DFT results

PBEsol ΔSCF on r2SCAN+rVV10 geometries run on clean c-TaN(100) with a distorted structure, surface Ta atom (bonded to 5 N, and to O of the adsorbate; 0.6 Å below the adsorbate-free surface's top heavy atom; one of 3 alike) beside intact adsorbed Si(OEt)4, coverage 0.65 per nm² (remark: its lab check passed, but had no case like this; the thin slab distorts; the surface is metastable, as it has a lower form; the slab is probably too thin, so it may be 0.4 eV off) finished: Ta 4f7/2 relative binding energy (substrate line set to zero) = -0.10 eV